DFT results

* Si(111) [Fd-3m] with a MnPS3(001) [C2/m] overlayer, lattice match 3: r²SCAN+rVV10 shortest interatomic distance across the interface 3.19 Å
* P4/mmm BaNb7O9(001) on Pm-3m BaZrO3(100): r²SCAN+rVV10 shortest interatomic distance across the interface 2.08 Å, interfacial dipole shift -1.88 eV
* LaLuO3(100) [Pnma] with a Pt(100) [Fm-3m] overlayer: r²SCAN+rVV10 shortest interatomic distance across the interface 2.06 Å, interfacial dipole shift 1.94 eV
* P63/mmc Hf(0001) on Fm-3m CaF2(111): r²SCAN+rVV10 shortest interatomic distance across the interface 2.29 Å, interfacial dipole shift 2.26 eV
* Fm-3m Cu(111) on Fm-3m Cs2ZrCl6(111): r²SCAN+rVV10 shortest interatomic distance across the interface 3.07 Å, interfacial dipole shift 1.07 eV
* GaN(0001)B [P63mc] with a Ta2AlC(0001) [P63/mmc] overlayer, lattice match 3: r²SCAN+rVV10 shortest interatomic distance across the interface 2.32 Å, interfacial dipole shift 0.344 eV
* MgO(100) [Fm-3m] with an YP(100) [Fm-3m] overlayer: r²SCAN+rVV10 shortest interatomic distance across the interface 2.43 Å, interfacial dipole shift 0.699 eV
* Fm-3m Co(100) on I4/mmm SnF4(001): r²SCAN+rVV10 shortest interatomic distance across the interface 2.11 Å, interfacial dipole shift -2.67 eV